First-principles data

r²SCAN+rVV10 run on tetragonal B2CS (space group I-42d) finished: crystallographic density Dx = 3.10 g cm⁻³, formation energy with respect to competing phases = 53 meV/atom, E_coh per atom = 6.08 eV atom⁻¹
r2SCAN meta-GGA run on hexagonal TaCu2 (space group P6_3/mmc) finished: crystallographic density Dx = 12.65 g cm⁻³, formation energy with respect to competing phases = 75 meV/atom, E_coh per atom = 5.18 eV atom⁻¹, Fermi-level density of states = 0.60 per eV per atom
r2SCAN meta-GGA run on orthorhombic LuPtP (space group Pnma) finished: crystallographic density Dx = 12.86 g cm⁻³, E_coh per atom = 5.82 eV atom⁻¹, Fermi-level density of states = 0.09 per eV per atom
r2SCAN meta-GGA run on tetragonal Fe4Co (space group I4/mmm) finished: crystallographic density Dx = 8.17 g cm⁻³, formation energy with respect to competing phases = -6 meV/atom, E_coh per atom = 4.78 eV atom⁻¹, Fermi-level density of states = 0.41 per eV per atom
r2SCAN meta-GGA run on Sc6NiSb2 (space group P-62m) finished: crystallographic density Dx = 4.80 g cm⁻³, E_coh per atom = 4.47 eV atom⁻¹, Fermi-level density of states = 0.657 per eV per atom
r2SCAN meta-GGA run on cubic Pt8Ga7Sn8Sb (space group F-43m) finished: crystallographic density Dx = 10.62 g cm⁻³, formation energy with respect to competing phases = 19 meV/atom, E_coh per atom = 4.43 eV atom⁻¹, Fermi-level density of states = 0.25 per eV per atom
DFT (PBEsol) run on cubic Ba16O15S (space group Im-3m) finished: crystallographic density Dx = 5.99 g cm⁻³, formation energy with respect to competing phases = 33 meV/atom
r2SCAN meta-GGA run on Al31HfO48 (space group R3) finished: crystallographic density Dx = 4.29 g cm⁻³, formation energy with respect to competing phases = 49 meV/atom, E_coh per atom = 6.44 eV atom⁻¹
r²SCAN+rVV10 run on orthorhombic ordered Sb2Se1.5S1.5 (space group Pmc2_1) finished: crystallographic density Dx = 5.26 g cm⁻³, formation energy with respect to competing phases = 7 meV/atom, E_coh per atom = 3.15 eV atom⁻¹
r2SCAN meta-GGA run on LuYO3 (space group P3m1) finished: crystallographic density Dx = 7.90 g cm⁻³, formation energy with respect to competing phases = 70 meV/atom, E_coh per atom = 7.19 eV atom⁻¹
r2SCAN meta-GGA run on La3Ga5SnO14 (space group P321) finished: crystallographic density Dx = 6.00 g cm⁻³, formation energy with respect to competing phases = -3 meV/atom, E_coh per atom = 5.65 eV atom⁻¹
r²SCAN+rVV10 run on Ag2GaAlS4 (space group I-4) finished: crystallographic density Dx = 4.34 g cm⁻³, formation energy with respect to competing phases = 1 meV/atom, E_coh per atom = 3.94 eV atom⁻¹
r²SCAN+rVV10 run on trigonal Hf2N2S (space group P-3m1) finished: crystallographic density Dx = 9.81 g cm⁻³, formation energy with respect to competing phases = 15 meV/atom, E_coh per atom = 7.25 eV atom⁻¹
r2SCAN meta-GGA run on Ba4Lu6O13 (space group Iba2) finished: crystallographic density Dx = 7.88 g cm⁻³, formation energy with respect to competing phases = 64 meV/atom, E_coh per atom = 6.54 eV atom⁻¹
r2SCAN meta-GGA run on orthorhombic Sc2Co3Ge5 (space group Cmc2_1) finished: crystallographic density Dx = 7.09 g cm⁻³, formation energy with respect to competing phases = 22 meV/atom, E_coh per atom = 4.59 eV atom⁻¹, Fermi-level density of states = 0.45 per eV per atom
r2SCAN meta-GGA run on tetragonal SrNb4O6 (space group P4/mmm) finished: crystallographic density Dx = 6.52 g cm⁻³, formation energy with respect to competing phases = 12 meV/atom, E_coh per atom = 6.69 eV atom⁻¹, Fermi-level density of states = 0.21 per eV per atom